DFT results

Within DFT (r2SCAN), Cs<sub>4</sub>Ag<sub>3</sub>F<sub>10</sub> (I4/mmm) is found to have a spin polarization P of the electric current of -28 %.
Tb3MnB7 (Cmcm) was studied in DFT (r2SCAN) (remark: 4f moments left out), where its d ln M/d ln V equals 2.82 and its incompressibility K equals 162 GPa.
Within r2SCAN+U, La<sub>5</sub>NiRe<sub>3</sub>O<sub>16</sub> (P-1) is found to have a Re–O nearest-neighbor distance of 1.90 Å, a Ni–O nearest-neighbor distance of 2.08 Å and a La–O nearest-neighbor distance of 2.40 Å.
La<sub>2</sub>NiPdSi<sub>4</sub> (Amm2) was studied in DFT (r2SCAN), where its worst-axis ρ<sub>0λ</sub> equals 26.8 ×10⁻¹⁶ Ω m².